Computed values

Within DFT-r2SCAN, LaAgZnAs2 in P3m1 is found to have a computed E$_g$ of 0.56 eV.
Cu$_2$MnI$_4$ in I$\bar{4}$2m, tetragonal was studied in DFT-HSE06, where its computed E$_g$ equals 3.24 eV.
Within HISS+SOC, InAl7N8 in P3m1 (on the lattice of GaAl7N8) is found to have a computed E$_g$ of 3.44 eV.
Within DSH+SOC, CuC$_2$NH$_2$Br in P$\bar{1}$, triclinic (+1.2% isotropic strain within the (010) plane) is found to have a computed E$_g$ of 3.55 eV.